DFT results

amorphous HfO2 with 6.7 OH/nm², reaction O-H* + HfI4 → O-HfI3* + HI, 1.19 nm² periodic slab, gas held at 10 Pa
functional: transition-state theory on r2SCAN+rVV10
remark: this method missed its lab check on sticking probabilities; one patch of a glass that a learned potential made; with estimated vibrations
Arrhenius activation energy of the reaction from the adsorbed state (250 °C): 0.65 eV
log10 of the prefactor of the reaction from the adsorbed state in s⁻¹ (250 °C): 12.4
log10 of the rate constant of the reaction from the adsorbed state in s⁻¹ (250 °C): 6.2
log10 of the reverse rate constant in s⁻¹ (250 °C): 10.1
log10 of the reaction probability per collision (250 °C): 0.0

amorphous SiO2 with 4.1 OH/nm², reaction O-H* + MoO2Br2 → O-MoO2Br* + HBr at a full inhibitor layer of acetic acid (bound by AcOH + OH* → C2H3O2* + H2O; 3.4 per nm²), 1.45 nm² periodic slab, gas held at 10 Pa
functional: transition-state theory on r2SCAN+rVV10
remark: not checked against measurements; one patch of a glass that a learned potential made; the slab has a lower form; with estimated vibrations
Arrhenius activation energy of the reaction from the adsorbed state (400 °C): 1.53 eV
log10 of the prefactor of the reaction from the adsorbed state in s⁻¹ (400 °C): 13.2
log10 of the rate constant of the reaction from the adsorbed state in s⁻¹ (400 °C): 1.8
log10 of the reverse rate constant in s⁻¹ (400 °C): 4.9
Arrhenius activation energy of desorption of the gaseous product (400 °C): 0.25 eV
log10 of the prefactor of desorption of the gaseous product in s⁻¹ (400 °C): 14.7

amorphous Si3N4 surface with 4.3 NH2 nm⁻² and 4.3 NH nm⁻², reaction N-H* + EtI → N-C2H5* + HI (EtI = iodoethane), 1.16 nm² periodic slab, gas held at 10 Pa
functional: transition-state theory on optB88-vdW//r2SCAN+rVV10
remark: r2SCAN+rVV10 missed its lab check on sticking probabilities; its edge-sharing tetrahedra may be unusually reactive; one patch of a glass that a learned potential made; the slab has a lower form
Arrhenius activation energy of the reaction from the adsorbed state (250 °C): 1.18 eV
log10 of the rate constant of the reaction from the adsorbed state in s⁻¹ (250 °C): 1.4
log10 of the reaction probability per collision (250 °C): -9.8

amorphous Al2O3 with 7.2 OH per nm², reaction Mo(MeCp)(CO)2(NO) → Mo(MeCp)(CO)(NO)* + CO (Mo(MeCp)(CO)2(NO) = dicarbonyl(methylcyclopentadienyl)(nitrosyl)molybdenum) at a full inhibitor layer of (dimethylamino)trimethylsilane (bound by SiMe3(NMe2) + H* → SiC3H9* + C2H7N; 2.7 per nm²), less one molecule per cell,, 1.11 nm² cell, gas at 10 Pa
functional: transition-state theory on rev-vdW-DF2//r2SCAN+rVV10
remark: not checked against measurements; from a constrained structure, not a true saddle; one patch of a glass that a learned potential made; the slab has a lower form; the true top may be higher; with estimated vibrations
Arrhenius activation energy of the reaction from the adsorbed state (250 °C): 0.85 eV
log10 of the rate constant of the reaction from the adsorbed state in s⁻¹ (250 °C): 4.9
log10 of the reverse rate constant in s⁻¹ (250 °C): 6.6
log10 of the reaction probability per collision (250 °C): -8.7

bare Ru(0001) surface, reaction Ru(EtCp)(dmpd) → C14H19Ru* + H* (by C-H scission; Ru(EtCp)(dmpd) = (2,4-dimethylpentadienyl)(ethylcyclopentadienyl)ruthenium) at a full inhibitor layer of butanethiol (bound by BuSH → C4H9S* + ½ H2; 5.7 per nm²), less one molecule per cell,, 1.57 nm² periodic slab, gas held at 10 Pa
functional: transition-state theory on optB88-vdW//r2SCAN+rVV10
remark: not checked against measurements; a higher saddle may lie on the way; with estimated vibrations
Arrhenius activation energy of the reaction from the adsorbed state (250 °C): 2.50 eV
log10 of the rate constant of the reaction from the adsorbed state in s⁻¹ (250 °C): -10.1
log10 of the reverse rate constant in s⁻¹ (250 °C): 10.0
log10 of the reaction probability per collision (250 °C): -22.2

bare TiN(100), reaction [CH3S]* + Ru(tmm)(CO)3 → [CH3S]Ru(tmm)(CO)2* + CO (Ru(tmm)(CO)3 = tricarbonyl(trimethylenemethane)ruthenium) at a full inhibitor layer of methanethiol (bound by MeSH → CH3S* + ½ H2; 6.2 per nm²), 1.78 nm² cell, gas at 10 Pa
functional: transition-state theory on r2SCAN+rVV10
remark: not checked against measurements; an unconfirmed saddle; with estimated vibrations
Arrhenius activation energy of the reaction from the adsorbed state (250 °C): 1.86 eV
log10 of the prefactor of the reaction from the adsorbed state in s⁻¹ (250 °C): 11.3
log10 of the rate constant of the reaction from the adsorbed state in s⁻¹ (250 °C): -6.6
log10 of the reaction probability per collision (250 °C): -20.7

bare W(110) surface, reaction Ru(tmm)(CO)3 → C7H5O3Ru* + H* (by C-H scission; Ru(tmm)(CO)3 = tricarbonyl(trimethylenemethane)ruthenium) at a full inhibitor layer of acetylacetone (enol) (bound by Hacac → C5H7O2* + ½ H2; 2.7 per nm²), less one molecule per cell,, 1.48 nm² periodic slab, gas held at 10 Pa
functional: transition-state theory on optB88-vdW//r2SCAN+rVV10
remark: not checked against measurements; with estimated vibrations
Arrhenius activation energy of the reaction from the adsorbed state (250 °C): 0.45 eV
log10 of the rate constant of the reaction from the adsorbed state in s⁻¹ (250 °C): 8.8
log10 of the reverse rate constant in s⁻¹ (250 °C): 8.0
log10 of the reaction probability per collision (250 °C): 0.0